DFT results

DD-PBE0 on HSE06 geometries gives substitutional cobalt on the titanium site in rutile (titania) (charge -2, spin 3/2, about D2h symmetry, nucleus: O with 2 Ti at 1.86 to 1.87 Å and 1 Co at 2.08 Å, 2.08 Å from the atom with the most spin, mean of 4 alike) an isotropic hyperfine parameter a for ¹⁷O of -12.4 MHz, an axial component of the ¹⁷O hyperfine tensor, (A∥ − A_iso)/2 of -2.39 MHz, a ¹⁷O nuclear quadrupole coupling e²Qq/h of 1.33 MHz and an integrated spin magnetization in the atom's Voronoi volume of 0.040 electrons. PBEsol on HSE06 geometries gives lithium at an interstitial site complexed with substitutional calcium on the hafnium site in monoclinic hafnium dioxide (charge 0, spin 1/2, about C1 symmetry, nucleus: O with 2 Hf at 2.07 to 2.12 Å, 1 O at 2.29 Å and 1 Ca at 2.36 Å, with the most spin) (remark: this charge is never the stable one) an isotropic hyperfine parameter a for ¹⁷O of -36.6 MHz, an axial component of the ¹⁷O hyperfine tensor, (A∥ − A_iso)/2 of -68.2 MHz, a ¹⁷O nuclear quadrupole coupling e²Qq/h of -7.24 MHz and an integrated spin magnetization in the atom's Voronoi volume of 0.450 electrons. PBEsol on HSE06 geometries gives iridium at an interstitial site in α-aluminium oxide (space group R-3c) (charge +2, spin 1/2, about Ci symmetry, nucleus: O with 4 Al at 1.88 to 2.08 Å and 1 Ir at 2.22 Å, 2.22 Å from the atom with the most spin, mean of 2 alike) an isotropic hyperfine parameter a for ¹⁷O of -114 MHz, an axial component of the ¹⁷O hyperfine tensor, (A∥ − A_iso)/2 of -26.0 MHz, a ¹⁷O nuclear quadrupole coupling e²Qq/h of 1.88 MHz and an integrated spin magnetization in the atom's Voronoi volume of 0.162 electrons. HSE06 gives substitutional bismuth on the zinc site in wurtzite zinc(II) oxide (space group P6_3mc) (charge +2, spin 1/2, about C3v symmetry, nucleus: O with 4 Zn at 1.92 to 1.98 Å, 3.15 Å from the atom with the most spin, mean of 6 alike) an isotropic hyperfine parameter a for ¹⁷O of -2.57 MHz, an axial component of the ¹⁷O hyperfine tensor, (A∥ − A_iso)/2 of -0.85 MHz, a ¹⁷O nuclear quadrupole coupling e²Qq/h of -0.39 MHz, an asymmetry parameter η of 0.12, an integrated spin magnetization in the atom's Voronoi volume of 0.005 electrons and a local p-channel spin population (PAW-sphere projection) of 0.004 electrons. r2SCAN on HSE06 geometries predicts that substitutional silicon on the zirconium site complexed with substitutional germanium on the zirconium site in m-zirconium oxide (charge +1, spin 1/2, about C1 symmetry, nucleus: O with 1 Si at 1.67 Å and 2 Zr at 2.44 to 2.61 Å, 2.14 Å from the atom with the most spin) (remark: in a test radical the isotropic part was over 25% off the all-electron value) has an isotropic hyperfine parameter a for ¹⁷O of -87.0 MHz and an axial component of the ¹⁷O hyperfine tensor, (A∥ − A_iso)/2 of -63.3 MHz. DD-PBE0 on HSE06 geometries predicts that Ga on Ge's site next to Si on Ge's site in rutile GeO2 (space group P42/mnm) (charge 0, spin 1/2, about Cs symmetry, nucleus: O with 1 Si at 1.84 Å, 1 Ge at 2.05 Å and 1 Ga at 2.08 Å, with the most spin) has an isotropic hyperfine parameter a for ¹⁷O of -55.5 MHz, an axial component of the ¹⁷O hyperfine tensor, (A∥ − A_iso)/2 of -121 MHz, a ¹⁷O nuclear quadrupole coupling e²Qq/h of -11.1 MHz and an integrated spin magnetization in the atom's Voronoi volume of 0.786 electrons. DD-PBE0 on HSE06 geometries gives substitutional gold on the tin site in tetragonal rutile stannic oxide (charge -1, spin 1, about D2h symmetry, nucleus: O with 3 Sn at 2.04 to 2.08 Å, 4.7 Å from the atom with the most spin, mean of 2 alike) (remark: the ground state is unsure) an isotropic hyperfine parameter a for ¹⁷O of -7.63 MHz, an axial component of the ¹⁷O hyperfine tensor, (A∥ − A_iso)/2 of -1.09 MHz, a ¹⁷O nuclear quadrupole coupling e²Qq/h of 6.47 MHz and an integrated spin magnetization in the atom's Voronoi volume of 0.013 electrons. DD-PBE0 on HSE06 geometries predicts that substitutional hafnium on the silicon site complexed with substitutional hafnium on the silicon site in quartz (silicon dioxide) (space group P3_221) (charge +1, spin 1/2, about C1 symmetry, nucleus: O with 1 Si at 1.62 Å and 1 Hf at 1.93 Å, 2.47 Å from the atom with the most spin) has an isotropic hyperfine parameter a for ¹⁷O of -20.7 MHz, an axial component of the ¹⁷O hyperfine tensor, (A∥ − A_iso)/2 of -9.02 MHz, a ¹⁷O nuclear quadrupole coupling e²Qq/h of -2.88 MHz and an integrated spin magnetization in the atom's Voronoi volume of 0.047 electrons. r2SCAN on HSE06 geometries predicts that Na on Mg's site next to a vacancy of Mg in MgO (space group Fm-3m) (charge -1, spin 1, about C2v symmetry, nucleus: O with 4 Mg at 2.02 to 2.17 Å and 1 Na at 2.25 Å, with the most spin, mean of 2 alike) (remark: in a test radical the isotropic part was over 25% off the all-electron value) has an isotropic hyperfine parameter a for ¹⁷O of -39.2 MHz and an axial component of the ¹⁷O hyperfine tensor, (A∥ − A_iso)/2 of -49.9 MHz. r2SCAN on HSE06 geometries predicts that Pt on Hf's site in HfZrO4 (space group Pc) (polar orthorhombic phase, Hf and Zr in alternate (001) planes, charge +1, spin 1/2, about C1 symmetry, nucleus: O with 1 Pt at 1.92 Å, 1 Zr at 2.38 Å and 1 Hf at 2.43 Å, with the most spin) (remark: in a test radical the isotropic part was over 25% off the all-electron value) has an isotropic hyperfine parameter a for ¹⁷O of -65.6 MHz and an axial component of the ¹⁷O hyperfine tensor, (A∥ − A_iso)/2 of -77.1 MHz. HSE06 gives substitutional lithium on the gallium site complexed with substitutional iron on the gallium site in beta-gallia (charge -2, spin 5/2, on the Ga site with 6 O at a mean 2.00 Å and the Ga site with 6 O at a mean 2.00 Å, about C1 symmetry, nucleus: O with 3 Ga at 1.85 to 2.11 Å and 1 Fe at 2.08 Å, 2.08 Å from the atom with the most spin) an isotropic hyperfine parameter a for ¹⁷O of -9.87 MHz, an axial component of the ¹⁷O hyperfine tensor, (A∥ − A_iso)/2 of -2.89 MHz, a ¹⁷O nuclear quadrupole coupling e²Qq/h of -2.99 MHz, an asymmetry parameter η of 0.47, an integrated spin magnetization in the atom's Voronoi volume of 0.079 electrons and an integrated s spin density inside the atomic PAW sphere of 0.006 electrons. DD-PBE0 on HSE06 geometries predicts that substitutional osmium on the titanium site in tetragonal strontium titanium oxide (charge -1, spin 1/2, about C4h symmetry, nucleus: O with 1 Ti at 1.85 Å, 1 Os at 2.02 Å and 4 Sr at 2.77 to 2.80 Å, 2.02 Å from the atom with the most spin, mean of 2 alike) (remark: some of the distortion may be the host's own) has an isotropic hyperfine parameter a for ¹⁷O of -0.64 MHz, an axial component of the ¹⁷O hyperfine tensor, (A∥ − A_iso)/2 of 0.92 MHz, a ¹⁷O nuclear quadrupole coupling e²Qq/h of -2.91 MHz and an integrated spin magnetization in the atom's Voronoi volume of 0.009 electrons.